Computed values

r²SCAN run on trigonal PdPtSn (space group P31m), neutral antisite Pt on the Sn sublattice (Pt_Sn) (next to 6 Pd and 3 Pt), supercell size: 27 atoms finished: density of states N(E) averaged over approximately E_F ± 0.4 eV = 0.395 states/eV per atom
HSE06 run on trigonal Au2CoCuSn4 (space group P3m1), neutral vacant Sn site (Va_Sn) (next to 3 Au and 3 Cu), supercell size: 32 atoms finished: density of states N(E) averaged over approximately E_F ± 0.4 eV = 0.405 states/eV per atom
HISS run on monoclinic Ga4Ir2Sr3 (space group C2/m) finished: density of states N(E) averaged over approximately E_F ± 0.4 eV = 0.460 states/eV per atom
HSE06 run on cubic MgRu2Ta (space group Fm-3m) finished: density of states N(E) averaged over approximately E_F ± 0.4 eV = 0.535 states/eV per atom
HSE12s run on tetragonal LaScZn2 (space group P4/mmm), neutral O in an interstitial position (O_i), supercell size: 32 atoms finished: density of states N(E) averaged over approximately E_F ± 0.4 eV = 0.694 states/eV per atom
r²SCAN+D3(BJ)+SOC run on orthorhombic AuGe3Sr2Zn4 (space group C222) finished: density of states N(E) averaged over approximately E_F ± 0.4 eV = 0.285 states/eV per atom
r²SCAN+rVV10 run on Ti2GaN (space group P63/mmc) finished: density of states N(E) averaged over approximately E_F ± 0.4 eV = 0.410 states/eV per atom
HSE06 run on hexagonal CHfTeZr (space group P63mc) finished: density of states N(E) averaged over approximately E_F ± 0.4 eV = 0.213 states/eV per atom
MS-PBEl run on orthorhombic ordered In0.5Ga0.5Sb (space group C222), neutral vacant Ga site (Va_Ga) (site 1 of 2), supercell size: 36 atoms finished: density of states N(E) averaged over approximately E_F ± 0.4 eV = 0.434 states/eV per atom
PBEsol run on triclinic RuSi11Ti6 (space group P1), closely spaced impurity pair finished: density of states N(E) averaged over approximately E_F ± 0.4 eV = 0.480 states/eV per atom
PBEsol run on tetragonal InPdTi2 (space group P4/mmm), neutral vacant Pd site (Va_Pd), supercell size: 32 atoms finished: density of states N(E) averaged over approximately E_F ± 0.4 eV = 1.185 states/eV per atom
BEEF-vdW run on L12 FePd3 (space group Pm-3m), W replacing Fe (W_Fe), 1 of 8 replaced finished: density of states N(E) averaged over approximately E_F ± 0.4 eV = 1.058 states/eV per atom, degree of spin polarisation around E_F = -48.33 %, total spin moment m_s of the cell = 30.05 Bohr magnetons, highest spin moment of any atom = 3.353 Bohr magnetons
r²SCAN run on monoclinic ordered Ta0.25Nb0.75Al3 (space group P2/m) finished: density of states N(E) averaged over approximately E_F ± 0.4 eV = 0.157 states/eV per atom
PBEsol run on HfPd2Ag (space group P4/mmm), Sc substituting for Hf, 1 in 8 finished: density of states N(E) averaged over approximately E_F ± 0.4 eV = 0.333 states/eV per atom
MVS run on tetragonal ordered In2.5Ga0.5S4 (space group I-4), neutral vacant S site (Va_S) (next to 4 In), supercell size: 28 atoms finished: density of states N(E) averaged over approximately E_F ± 0.4 eV = 0.177 states/eV per atom
PBEsol run on monoclinic Cu9In2Sc (space group C2/m) finished: density of states N(E) averaged over approximately E_F ± 0.4 eV = 0.477 states/eV per atom